First-principles data

Formula & Symmetry & System & Method & Result \\
\hline
C6 Ni21 Ti2 & Fm$\bar{3}$m & - & PBE & a-axis length 10.38 Å \\
rock-salt HfC & Fm-3m & +2% biaxial strain in the (001) plane & RPBE & DOS near E$_F$ (about ±0.2 eV) 0.140 states/eV per atom; energy difference ΔE with respect to the unstrained lattice 16.13 meV/atom; mean in-plane stress σ$_∥$ (positive = tensile) 9.751 GPa \\